| Compound | Space group | Case | Method | Remark | Result |
|---|---|---|---|---|---|
| RuPtCoAl3 | P4mm | - | DFT (PBEsol) | - | net magnetic moment μ 0.0 μB per atom |
| InBa5 | P4/mmm, tetragonal | -1% axial strain in the [100] direction | DFT (LDA) | - | N(E) within ~0.2 eV of E_F 1.279 states/eV per atom |
| Ga2SiGeO6 | P31m, trigonal | - | hybrid DFT (HSE06) | - | calculated band gap 4.6 eV |
| Ga5NiLa | P4/mmm, tetragonal | - | DFT (PBEsol) | - | C33 165.0 GPa; C44 41.09 GPa; ν (Hill average) 0.251; aggregate compressional wave velocity V_P 4.627 km/s; S-wave velocity of the polycrystalline material 2.670 km/s; Debye temperature from elastic constants 335.2 K |
| MoCrV8 | C2/m, monoclinic | - | hybrid DFT (HSE06) | doubtful: it includes the strain energy of another functional's geometry | heat of formation 0.1 eV/atom |
| WSi8 | I4/mmm | - | hybrid DFT (HSE06) | - | calculated band gap 0.0 eV |
| Mo9Ta3W4 | Pm-3m, cubic | biaxial ε_∥ = +0.8%, (110) plane | DFT (PBEsol) | - | N(E) within ~0.4 eV of E_F 0.454 states/eV per atom; strain energy E_s 2.437 meV/atom; average in-plane stress (σ_xx + σ_yy)/2 (tensile > 0) 3.397 GPa |
| CrSc3N | Pm-3m, cubic | - | DFT (PBEsol) | not the ground state | C44 62.39 GPa; largest local magnetic moment (spin contribution) 3.684 μ_B; ν (Hill average) 0.317; aggregate compressional wave velocity V_P 6.262 km/s; S-wave velocity of the polycrystalline material 3.242 km/s; Debye temperature from elastic constants 420.8 K |
| Mn2YB2 | I4/mmm, tetragonal | - | DFT (PBEsol) | - | N(E) within ~0.2 eV of E_F 0.685 states/eV per atom; spin polarization near the Fermi level 38.23 %; largest local magnetic moment (spin contribution) 0.872 μ_B; E_MAE (easy axis > 0) 0.000 meV/atom; magnetocrystalline anisotropy energy density (positive for an easy axis) -0.001 MJ/m³; μ_orb of the most magnetic element 0.017 μ_B |
| CH8N4O4Te | P-1 | +1% biaxial strain in the (100) plane | r²SCAN+rVV10 | - | calculated direct gap E_g,dir 3.354 eV |
| Ti3Cu4 | I4/mmm | -0.75% uniaxial strain along [110] | PET-OMat-S (machine-learned potential) | - | strain energy E_s 0.532 meV/atom; longitudinal stress in uniaxial tension (+) or compression (−) -1.557 GPa |
| CoFe2Pd3 | Cm, monoclinic | - | DFT (PBEsol) | - | N(E) within ~0.2 eV of E_F 0.811 states/eV per atom; spin polarization near the Fermi level -61.89 %; largest local magnetic moment (spin contribution) 2.851 μ_B |